Q: What does DFT (r2SCAN) give for the (104) Cu2YSr2TlO7 surface [P4/mmm] (remark: may be polar)?
A: The surface formation energy is 1.1 J/m^2.

Q: What does r2SCAN+D4 give for the (001) P4Se5 surface [Pna2_1]?
A: The surface formation energy is 0.1 J/m^2.

Q: What does DFT (r2SCAN) give for the (210) surface of MnP-type FeP [Pnma]?
A: The surface formation energy is 1.8 J/m^2.

Q: What does DFT (r2SCAN) give for the (001) Fe3Mn5 surface [Cmmm]?
A: The surface formation energy is 2.0 J/m^2.

Q: What does r2SCAN+U give for the (021) Sr2PbO4-type Mn2GeO4 surface?
A: The surface formation energy is 1.1 J/m^2.

Q: What does DFT (r2SCAN) give for the (010) Ni2Nb3Ta surface [Fmm2] (spin polarization neglected)?
A: The surface formation energy is 2.7 J/m^2.

Task: estimate the r2SCAN+rVV10 result for the (11-20) InScTe3 surface [R3m].
Answer: surface formation energy 0.6 J/m^2

Task: estimate the DFT (r2SCAN) result for the (110) BeZnGe2N4 surface [I-42m] (remark: may be polar).
Answer: surface formation energy 2.6 J/m^2

Task: estimate the r2SCAN+rVV10 result for the (011) surface of Ba2ZnP2 [Ibam].
Answer: surface formation energy 0.7 J/m^2

Q: What does DFT (r2SCAN) give for the (001) SnSr3S4 surface [Pmmm]?
A: The surface formation energy is 0.4 J/m^2.

Q: What does DFT (r2SCAN) give for the (112) tetragonal CuSrO2 surface?
A: The surface formation energy is 1.0 J/m^2.

Task: estimate the DFT (r2SCAN) result for the (001) ReSrO4 surface [I4_1/a].
Answer: surface formation energy 0.5 J/m^2